{"formula": "NiIr5 intermetallic", "sg": "Cmmm", "case": "(001)-plane biaxial strain: +2%, cell clamped out of plane", "xc": "SCAN+rVV10", "calculated electronic band gap [eV]": 0.00}
{"formula": "SO2", "sg": "Aea2", "case": "external pressure of 0.5 GPa", "xc": "evGW@r2SCAN", "calculated electronic band gap [eV]": 7.79}